Computed values

[rev-vdW-DF2] the reaction H2* → 2 H* on Mo(110) precovered with 3.6 PF3 per nm², 1.12 nm² cell (remark: not checked against measurements; it may split as it lands): reaction energy at infinite separation of the adsorbed species = -0.92 eV
[DFT (r2SCAN)] GaN, germanium-on-gallium substitution next to the fluorine interstitial, charge 0, Cs symmetry, local vibrational mode: the 5th highest of 8 found about its light atoms, mostly of atoms other than the defect's F, in a phonon gap (remark: further local modes may be missing): fraction of the mode's kinetic energy on one N atom 2.28 Å from the defect F atom = 0.47, KE(N)/KE(mode) for N at 2.39 Å from defect F (higher ratio of 2 such atoms) = 0.11, KE(N)/KE(mode) for N at 2.39 Å from defect F (lower ratio of 2 such atoms) = 0.06, fraction of the mode's kinetic energy on one N atom 2.31 Å from the defect F atom = 0.05, fraction of the mode's kinetic energy on one N atom 2.43 Å from the defect F atom = 0.03, kinetic energy distribution (KED) fraction for one germanium atom 1.95 Å from the defect's fluorine = 0.03
[hybrid DFT (HSE06)] zircon-type O4SiZr, cobalt-on-silicon substitution (remark: this charge state isn't settled): d_min(Co–O), q = +3 = 1.74 Å, Co off-site displacement, q = +3 = 1.70 Å, d_min(Co–O), q = 0 = 1.74 Å, Co off-site displacement, q = 0 = 0.00 Å, d_min(Co–O), q = -1 = 1.80 Å, Co off-site displacement, q = -1 = 0.00 Å
[TASK on r2SCAN geometries] heavily Ge-doped InAlP2 (P-4m2) with 3.12% substitution on the Al sublattice (3.4×10²⁰ cm⁻³), ordered alloy, periodic array of neutral dopants, at the undoped r2SCAN lattice, no spin-orbit coupling (remark: not checked against measurements): energy shift of the top of the valence band on doping, with the cores of the host atoms lined up = -0.006 eV, spectral weight P_Km(k) of the valence band edge state = 100 %, Ge contribution to the valence band maximum = 0.2 %, spin splitting at the top of the valence band (E_minority − E_majority) = 0.011 eV, CBM shift upon doping, with host-core alignment = -0.010 eV, spectral weight retained by the conduction band edge = 99 %
[TASK on r2SCAN+rVV10 geometries] P-3m1 HfS2 doped with 1.7×10^21 cm^-3 Nb on Hf sites (11.1% substitution), bulk layered crystal, periodic array of neutral dopants, at the undoped r2SCAN+rVV10 lattice, no spin-orbit coupling (remark: not checked against measurements; its carriers are neither clearly free nor bound): total magnetic moment per dopant = 1 μ_B, magnetic moment of the niobium atom = 0.73 μ_B, moment carried by the atoms neighbouring niobium = -0.08 μ_B
[r2SCAN+rVV10] a 4-atom In cluster on bare TiC(100), lowest flat-lying form: closest In···In contact within the cluster = 3.00 Å, shortest bond length to surface C = 2.34 Å, Q_Bader of the cluster = 0.65 e, m_s of the cluster (Hirshfeld, net) = 0.4 μ_B, adhesion energy relative to the free cluster frozen in its supported geometry (positive = bound) = 5.60 eV
[DFT (PBEsol)] perovskite-phase BaZrO3 with 1 yttrium substituted for zirconium and 1 hydrogen interstitial for every 8 formula units, lowest arrangement found, stress-free, space group P1, pseudocubic axes a ≤ b ≤ c, single domain at 0 K and fixed strain (remark: the same calculation in r2SCAN+rVV10 missed its lab check; the cell is polar, so this may be a frozen ferroelectric's response): directionally averaged static relative permittivity ε_r = 51.4, static dielectric constant ε_0 in the a direction = 45.4, b-axis static dielectric constant = 61.8, static ε_r along c = 47.0
[ωB97M-V//ωB97X-D3(BJ)] Cr(CO)5(PF3)⁻(g) → Cr(CO)4(PF3)⁻(g) + CO(g) (remark: not checked against measurements): ΔE_diss(0 K) = 0.02 eV
[optB88-vdW//rev-vdW-DF2] SiH2CH3–H bond-breaking step SiH3CH3* → SiH2CH3* + H* on Si-terminated CoSi2(111) with 1.3 iPr-amd nm⁻² preadsorbed, 1.49 nm² cell, iPr-amd: N,N'-diisopropylacetamidinate (remark: the same calculation in rev-vdW-DF2 missed its lab check on clean surfaces' barriers; the clean surface's cell may differ in width; it binds differently on the clean surface): transition-state destabilisation relative to the clean surface, both energies referenced to the gas (positive = less stable) = 0.30 eV
[r2SCAN+rVV10//rev-vdW-DF2] CH3N at Al-terminated ZrAl3(110) (D0₂₃ phase) (remark: the same calculation in rev-vdW-DF2 missed its lab check): E_form (ref. CH4(g), NH3(g), H2(g)) = 0.03 eV
[hybrid DFT (HSE06)] monoclinic (P21/c) ZrO2 with Se on 3.12% of the anion sites, stress-free, Zr32O62Se2 cell (remark: not checked against measurements): average high-frequency dielectric constant ε_∞ = 4.81
[harmonic transition-state theory on rev-vdW-DF2] reaction AlI* + H* → Al* + HI* on Al/Cu-terminated η2-CuAl(001) (axes b < c < a) (remark: this method missed its lab check on barriers; the path's real top is probably higher; probably too high; only an estimate, as no saddle converged): log10 of the forward rate constant in s⁻¹ at 200 °C, per site at unit coverages = -3.4, log10 of the forward rate constant in s⁻¹ at 300 °C, per site at unit coverages = -0.3, log10 of the forward rate constant in s⁻¹ at 400 °C, per site at unit coverages = 1.8, lg(k_rev/s⁻¹) at 300 °C, site-normalised, unit coverages = 13.1
[DD-RSH-CAM] zinc-blende AlAs [F-43m], Li on Al's site: d_min(Li–As), q = 0 = 2.44 Å, Li off-site displacement, q = 0 = 0.10 Å
[ωB97X-D3(BJ)] intermediate formed when TaI5 undergoes gas-phase ligand exchange with TiCl4 to yield TaClI4 and TiCl3I, singlet, with both the old and the new bonds: Ta–I distance (bond broken in the reaction) = 2.79 Å, MBO of the Ta–I bond that breaks in the reaction = 0.78, Ti–Cl distance (bond broken in the reaction) = 2.56 Å, MBO of the Ti–Cl bond that breaks in the reaction = 0.47, Ta–Cl distance (bond formed in the reaction) = 2.45 Å, Mayer bond order (MBO) of the Ta–Cl bond created during the reaction = 0.74
[DFT (r2SCAN)] amorphous In2O3, In atom (bonded to 6 O at 2.07 to 2.57 Å), defect-free, quenched sample 6 (remark: such values missed their lab check, which had only other elements; a learned potential made the glass): ¹¹⁵In NMR quadrupolar coupling parameter C_Q = -171 MHz, asymmetry η_Q of the quadrupole coupling tensor = 0.61
[RPBE//r2SCAN+rVV10] clean Ge(111)-2×2 with adatoms, reaction SiH3CH3(g) → SiH3* + CH3* (dissociative adsorption; SiH3 goes to the Ge rest atom and CH3 to the Ge adatom) at an adatom and the nearest rest atom (bare Ge and bare Ge), 1.66 nm² cell (remark: r2SCAN+rVV10 missed its lab check on barriers): E_a from the adsorbed state = 1.74 eV, TS energy vs. separated reactants = 1.93 eV, reverse activation energy = 2.09 eV, ΔE‡_overall, largest rise from any state to a subsequent one = 1.93 eV
[HSE06 ΔSCF on r2SCAN+rVV10 geometries] HfO2(001) (monoclinic, aminated, 3.8 bridging NH2 + 3.8 bridging OH per nm²), O atom (bonded to C) of intact adsorbed CO2, coverage 0.95 per nm² (remark: not checked against measurements; the surface is metastable, as it has a lower form; at best metastable, as a reacted form is lower): O 1s binding energy shift relative to O bonded to C in gas-phase CO2 = -5.77 eV
[PBE0-D3(BJ)/SMD//B3LYP-D4] aqueous SiH2(GeH3)-GeH3 + HF reaction (Si–Ge cleavage, SiGe cluster model), no further explicit waters, etchant at 1 mol/L, direct path with no adduct (remark: this method missed its lab check; ωB97M-V's barriers for Ge and SiGe are far above those from measured etch rates): overall free-energy barrier ΔG‡ (25 °C, largest climb from the reactants or any earlier minimum) = 186.6 kJ/mol, log10 of the per-bond transition state theory rate in s⁻¹ at 25 °C in 1 M etchant = -19.9
[RPBE//r2SCAN+rVV10] Br-covered InP(110) at a coverage of 10.9 Br atoms/nm², starting from the clean surface, reaction Br(g) → Br(surface), 1.47 nm² cell (remark: r2SCAN+rVV10 missed its lab check on metals; a rebuilt layer, which a real surface needn't reach): mean ΔE_rxn from zero up to this coverage = -2.11 eV
[r2SCAN ΔSCF on HSE06 geometries] Si4O5N2 film on the Si(001) substrate, Si atom (bonded to 1 S at 2.13 Å and 3 Si at 2.31 to 2.34 Å; bonded to the added S; 1.3 Å into the Si from the interface) at a Si dangling bond (backed by three Si, a model of the Pb1 centre) with added SH (charge 0; 0.4 Å into the Si from the interface) in a stack (remark: atoms' shifts narrowly missed their lab check; one small model of the interface; the frozen core made Si's shifts 12% too large in test molecules): ΔE_B(Si 2p) referenced to the mean E_B inside the Si without the defect = 0.23 eV
[DFT (r2SCAN)] Nb [Im-3m], in shear on (110) along [001], other stresses relaxed (remark: the structure may change to another form before the highest stress): Nb–Nb distance for the most elongated Nb–Nb neighbor pair under 3% shear strain = 2.887 Å, Nb–Nb distance for the most elongated Nb–Nb neighbor pair under 3.5% shear strain = 2.889 Å, Nb–Nb distance for the most elongated Nb–Nb neighbor pair under 7% shear strain = 2.935 Å, Nb–Nb distance for the most elongated Nb–Nb neighbor pair under 10.5% shear strain = 2.994 Å, Nb–Nb distance for the most elongated Nb–Nb neighbor pair under 14% shear strain = 3.062 Å, Nb–Nb distance for the most elongated Nb–Nb neighbor pair under 17.5% shear strain = 3.133 Å
[HSE06 ΔSCF on r2SCAN+rVV10 geometries] α-cristobalite SiO2 (101) with silanol number α_OH = 4.9 nm⁻² (single silanols), C atom (in C4H10AlO3; bonded to 2 H, O and C) of the adsorbed product of the step O-AlEt2* + O3 → O-AlEt(CH2CH2-OOOH)* (earlier: AlEt3 monomer binds at O-H and loses Et as C2H6), coverage 0.61 per nm² (remark: not checked against measurements; the product may have lower forms): ΔBE(C 1s) vs. C bonded to 3 H and C in AlEt3(g) = 1.32 eV
[hybrid DFT (HSE06)] rhombohedral Bi2Se3 [R-3m], chromium interstitial (remark: this charge state isn't settled): d_min(Cr–Se), q = +3 = 2.61 Å, d_min(Cr–Se), q = +2 = 2.64 Å
[r2SCAN+rVV10] clean InN(000-1)-2×2 with In adatoms, reaction Al(CH3)3(g) → Al(CH3)2* + CH3* (dissociative adsorption; Al(CH3)2 goes to the N rest atom and CH3 to the In adatom) at an adatom and the nearest rest atom (bare In and bare N), 1.30 nm² cell (remark: not checked against measurements): ΔE_ads before reaction (negative if bound) = -3.03 eV, reaction energy ΔE, separated reactants → product = -3.67 eV